DFT results

TaNi2Pt (I4/mmm) by DFT-r2SCAN → bulk modulus 255 GPa
K2Sc6Te9 (P-3m1) by r2SCAN+rVV10 → bulk modulus 41 GPa
Ga15Si2N15 (R3m) by DFT-r2SCAN → bulk modulus 180 GPa
tetragonal GeSe₄Zn₂ (I4̄) by r2SCAN+rVV10 → bulk modulus 48 GPa
cubic GaGe₃Ru₄ (Im3̄m) by DFT-r2SCAN → bulk modulus 234 GPa
orthorhombic CoInY₂ (Cmcm) by DFT-r2SCAN → bulk modulus 61 GPa
triclinic F₈Ni₅O (P1̄) by r2SCAN+U → bulk modulus 108 GPa
Pd7GaAs2 (I4/mmm) by DFT-r2SCAN → bulk modulus 160 GPa
orthorhombic Fe₆Ge₆Hf (Immm) by DFT-r2SCAN → bulk modulus 142 GPa
tetragonal Cu₂ScSi₂ (I4/mmm) by DFT (LDA) → bulk modulus 144 GPa
rhombohedral AlGeTe (R3̄m) by r2SCAN+D4 → bulk modulus 29 GPa
tetragonal HfTe₄ (P4/mcc) by r2SCAN+rVV10 → bulk modulus 32 GPa
CoNiPt2 (P4/mmm) by DFT-r2SCAN → bulk modulus 228 GPa
orthorhombic BCr₃Si₅ (Pmmm) by DFT-r2SCAN → bulk modulus 217 GPa
cubic HgK₂Se (Fm3̄m) by r2SCAN+rVV10 → bulk modulus 22 GPa
tetragonal Hf₃InPd₆ (P4/mmm) by DFT-r2SCAN → bulk modulus 160 GPa